At the RPBE//rev-vdW-DF2 level, the reaction Mo((CH3)3CN)2* → Mo(CH3C(CH2)(CH3)N)((CH3)3CN)* + H* on Si-terminated Mo5Si3(110) (remark: this method puts whole depositions too far uphill) shows a reaction energy with each species adsorbed separately of -0.65 eV. At the PBEsol on HSE06 geometries level, H in an interstitial position next to substitutional Ge on the Y site in cubic yttrium(III) oxide (charge -1, spin 1/2, on the Y site with 6 O at a mean 2.28 Å, about C1 symmetry, nucleus: O with 1 H at 0.99 Å and 3 Y at 2.28 to 2.38 Å, 3.23 Å from the atom with the most spin) (remark: this charge is never the stable one) shows an isotropic hyperfine parameter a for ¹⁷O of -35.8 MHz, an anisotropic part b of the ¹⁷O hyperfine interaction (A∥ = a_iso + 2b) of -5.46 MHz, a ¹⁷O quadrupole coupling constant of -6.41 MHz and a Voronoi spin population of the atom of 0.034 electrons. According to HSE06 on r²SCAN geometries, an O atom (bonded to 3 In and 1 Zn; 3.10 Å from the defect) at an O vacancy (charge +2; the missing O was bonded to 2 In and 1 Ga; nearest metals Ga at 1.3 Å, In at 2.4 Å, In at 2.5 Å, Zn at 2.9 Å and In at 3.3 Å) in a-InGaZnO (In:Ga:Zn = 10:1:1) (remark: such values missed their lab check; a learned potential made the glass; includes a lasting rearrangement of the glass) has an electric quadrupole coupling constant C_Q of the O-17 nucleus of -2.56 MHz. According to r²SCAN+rVV10//rev-vdW-DF2, Cl transfer to the surface (SiCl₄* → SiCl₃* + Cl*) on the Si-terminated (112) slab of tetragonal MoSi₂ with a preadsorbed F layer of 14.5 atoms nm⁻² (1.24 nm² cell) (remark: the same calculation in rev-vdW-DF2 missed its lab check on clean surfaces' barriers; the layer has a lower arrangement that the search missed; the saddle has no imaginary mode on a rigid slab; the surface itself rearranges; may include a further rebuilding of the surface; the saddle is mainly another motion than the bond's breaking) has a transition-state energy relative to the gas-phase reactant of 2.86 eV and a difference in gas-referenced transition-state energy between the covered and clean surfaces (covered − clean) of 2.33 eV. According to transition-state theory on r²SCAN+rVV10, the reaction SiH2Cl* → SiH2* + Cl* (decomposition of an adsorbed fragment; the group's Cl moves to a surface Ge atom that is three or more bonds from its site, and its Si atom bonds to a surface Ge atom that is two bonds from its site) at the two atoms of one dimer (Ge-SiH2Cl and Ge-Cl) on otherwise clean Ge(001)-2×1 under −3.0% in-plane strain (2.41 nm² cell) (remark: this method missed its lab check on barriers; a higher saddle may lie on the way; a state with two lone dangling bonds may have a lower, spin-polarized form; other bonds change too; the reference surface relaxed to a lower form) has a log₁₀ of the first-order rate constant for barrier crossing at 300 °C, in s⁻¹ of 1.8, a log₁₀ of the first-order rate constant for barrier crossing at 400 °C, in s⁻¹ of 3.3 and a log₁₀ of the first-order rate constant for barrier crossing at 500 °C, in s⁻¹ of 4.5. At the r²SCAN+rVV10 level, Ta(NMe2)5 adsorbed on hydroxylated wurtzite ZnO(10-10), with 3.0 terminal OH, 3.0 bridging OH and 3.0 H2O per nm² (coverage 0.75 per nm², intact) (remark: the gap nearly closes, so it's sensitive to the cell and method; at best metastable, as a reacted form is lower in r2SCAN+rVV10) shows a sum of the net atomic Bader charges over the adsorbate of 0.03 e and an E_vac(after adsorption) − E_vac(before adsorption) of 0.03 eV. According to harmonic transition-state theory on rev-vdW-DF2, Co(N,N,N',N'-tetramethylethylenediamine)Cl₂* + Al* → Co(N,N,N',N'-tetramethylethylenediamine)Cl* + AlCl* on Co(0001) (tmeda: tetramethylethylenediamine) (remark: this method missed its lab check on barriers; a bond is so stretched that an adsorbate may be little more than its pieces; only an estimate, as no saddle converged) has a lg(kf/s⁻¹) at 200 °C, site-normalised, unit coverages of 12.8, a lg(kf/s⁻¹) at 300 °C, site-normalised, unit coverages of 12.9 and a lg(kf/s⁻¹) at 400 °C, site-normalised, unit coverages of 12.9. According to rev-vdW-DF2, the reaction W(CH3)(CH)* → W(CH)* + CH3* on W(110) has a r(W···C) of the scissile bond in the transition structure of 2.93 Å, a magnitude of the TS imaginary frequency with the slab atoms held fixed of 140 cm-1, a Bader charge on the adsorbate in the transition state (net) of -1.32 e and a ZPVE correction to the forward barrier height of -0.01 eV. At the LAK on r²SCAN geometries level, Y-substituted GaSb (F-43m, 3.12% Y occupancy on the Ga site, 5.5×10²⁰ cm⁻³) (periodic array of neutral dopants, at the undoped r2SCAN+rVV10 lattice, site symmetry 3m, no spin-orbit coupling) (remark: the same calculation in HSE06 missed its lab check; another form is close in energy, and other methods may prefer it) shows a calculated ΔEg on doping (host-like band edges) of -0.046 eV. According to r²SCAN+rVV10, a surface Hf atom (bonded to 6 O, and to F of the adsorbate; 1.0 Å below the adsorbate-free surface's top heavy atom) beside reacted ClF3 (split into ClF (on O) and 2 × F (on Hf)) on bare m-HfO₂(001) surface (coverage 0.95 per nm²) (remark: the surface is metastable, as it has a lower form; other products may be lower) has a length of the shortest hafnium–oxygen bond of 2.02 Å, a largest bond length d(Hf–O) of 2.59 Å and a r(Hf_surf–F_ads) of 2.16 Å. At the RPBE//rev-vdW-DF2 level, CH₃CH₂I(ads) → CH₂CH₂I(ads) + H(ads) on Mo(110) at a F precoverage of 10.7 nm⁻² (1.12 nm² cell) (remark: the layer has a lower arrangement that the search missed; the barrier may be too high, as the path starts above the reactants' lowest state; the layer rearranges into a higher form than its reference, and a lower one may exist) shows an activation energy (Ea) relative to the adsorbed reactant state of 1.33 eV. At the harmonic transition-state theory on optB88-vdW//rev-vdW-DF2 level, the surface reaction CH₃CH(CH₃)NH₂* → CH₃CH(CH₃)NH* + H* over θ-CuAl₂(101) (Al/Cu termination) (remark: the same calculation in rev-vdW-DF2 missed its lab check on barriers) shows a log10 of the forward rate constant in s⁻¹ at 200 °C of 4.5, a log10 of the forward rate constant in s⁻¹ at 300 °C of 6.0, a log10 of the forward rate constant in s⁻¹ at 400 °C of 7.0, a lg(k_rev/s⁻¹) at 300 °C, site-normalised, unit coverages of 2.4 and a log₁₀ of the surface reaction probability per collision from the gas phase at 300 °C of -1.1.